Computed values

DFT-r2SCAN run on rhombohedral Sr2Au6ZnSi (R-3m, No. 166) finished: maximum ρλ over the transport axes = 22.3 ×10⁻¹⁶ Ω m²
DFT-r2SCAN run on trigonal HfTi3As2P2 (P3m1, No. 156) finished: maximum ρλ over the transport axes = 42.2 ×10⁻¹⁶ Ω m²
DFT-r2SCAN run on HfCuB (Cmcm) finished: maximum ρλ over the transport axes = 68.2 ×10⁻¹⁶ Ω m²
DFT-r2SCAN run on orthorhombic Y3Cu4Zn4 (Immm, No. 71) finished: maximum ρλ over the transport axes = 17.0 ×10⁻¹⁶ Ω m²
DFT-r2SCAN run on trigonal La3In2Ga (P-3m1, No. 164) finished: maximum ρλ over the transport axes = 29.8 ×10⁻¹⁶ Ω m²
r2SCAN+rVV10 run on monoclinic RbScInTe3 (P21/m, No. 11) finished: maximum ρλ over the transport axes = 699 ×10⁻¹⁶ Ω m²
r2SCAN+rVV10 run on Zr4SiTe5 (C2/m) finished: maximum ρλ over the transport axes = 87.7 ×10⁻¹⁶ Ω m²
DFT-r2SCAN run on orthorhombic Sr3Zn4Si4 (Immm, No. 71) finished: maximum ρλ over the transport axes = 150 ×10⁻¹⁶ Ω m²
r2SCAN+rVV10 run on monoclinic In3SnSe6 (P21/m, No. 11) finished: maximum ρλ over the transport axes = 287 ×10⁻¹⁶ Ω m²
DFT-r2SCAN run on tetragonal BaMg6Sn2 (P4/mmm, No. 123) finished: maximum ρλ over the transport axes = 24.4 ×10⁻¹⁶ Ω m²
DFT-r2SCAN run on orthorhombic Sc6PdAg5 (Cmmm, No. 65) finished: maximum ρλ over the transport axes = 13.9 ×10⁻¹⁶ Ω m²
DFT-r2SCAN run on monoclinic Ce2AgP2N (C2/m, No. 12) finished: maximum ρλ over the transport axes = 230 ×10⁻¹⁶ Ω m², spin polarisation of the current = 26 %
DFT-r2SCAN run on NbWMo2 (Immm) finished: maximum ρλ over the transport axes = 11.0 ×10⁻¹⁶ Ω m²
DFT-r2SCAN run on YNi4Sn2 (I4/mcm) finished: maximum ρλ over the transport axes = 17.9 ×10⁻¹⁶ Ω m²
DFT-r2SCAN run on Y6GeS5 (C2/m) finished: maximum ρλ over the transport axes = 16.1 ×10⁻¹⁶ Ω m²
DFT-r2SCAN run on monoclinic PtCuAl3 (P21/m, No. 11) finished: maximum ρλ over the transport axes = 16.4 ×10⁻¹⁶ Ω m²
DFT-r2SCAN run on orthorhombic TiPd2Pt5 (Pbam, No. 55) finished: maximum ρλ over the transport axes = 23.8 ×10⁻¹⁶ Ω m²
DFT-r2SCAN run on tetragonal BaSr2Ag2 (P4/mbm, No. 127) finished: maximum ρλ over the transport axes = 46.3 ×10⁻¹⁶ Ω m²
DFT-r2SCAN run on Hf4Rh3Cu (I4/mmm) finished: maximum ρλ over the transport axes = 13.4 ×10⁻¹⁶ Ω m²
DFT-r2SCAN run on triclinic La2Sn3 (P-1, No. 2) finished: maximum ρλ over the transport axes = 59.6 ×10⁻¹⁶ Ω m²
DFT-r2SCAN run on orthorhombic Sc3Ni (Immm, No. 71) finished: maximum ρλ over the transport axes = 12.8 ×10⁻¹⁶ Ω m²
DFT-r2SCAN run on tetragonal Y2FeIr4Si3 (P-4m2, No. 115) finished: maximum ρλ over the transport axes = 42.9 ×10⁻¹⁶ Ω m²
DFT-r2SCAN run on Ba4Zn2In (R-3m) finished: maximum ρλ over the transport axes = 37.2 ×10⁻¹⁶ Ω m², spin polarisation of the current = -12 %
DFT-r2SCAN run on HfNb8 (C2/m) finished: maximum ρλ over the transport axes = 9.34 ×10⁻¹⁶ Ω m²
DFT-r2SCAN run on Ba2Pd5Au12 (R-3m) finished: maximum ρλ over the transport axes = 26.7 ×10⁻¹⁶ Ω m²
DFT-r2SCAN run on tetragonal Cu3GeSe4 (I-42m, No. 121) finished: maximum ρλ over the transport axes = 23.7 ×10⁻¹⁶ Ω m²
DFT-r2SCAN run on tetragonal Zr6RuPt (I4/mmm, No. 139) finished: maximum ρλ over the transport axes = 18.4 ×10⁻¹⁶ Ω m²
DFT-r2SCAN run on tetragonal PrNi2Si2 (I4/mmm, No. 139) finished: maximum ρλ over the transport axes = 12.1 ×10⁻¹⁶ Ω m²
DFT-r2SCAN run on orthorhombic Mn2Fe3Al3 (Immm, No. 71) finished: maximum ρλ over the transport axes = 39.6 ×10⁻¹⁶ Ω m²
DFT-r2SCAN run on tetragonal Mg4NiAg3 (P4/mmm, No. 123) finished: maximum ρλ over the transport axes = 11.5 ×10⁻¹⁶ Ω m²
DFT-r2SCAN run on monoclinic Nd3Pt7Sb4 (C2/m, No. 12) finished: maximum ρλ over the transport axes = 39.0 ×10⁻¹⁶ Ω m²
DFT-r2SCAN run on orthorhombic Ba4ZnSi3 (Pmm2, No. 25) finished: maximum ρλ over the transport axes = 359 ×10⁻¹⁶ Ω m²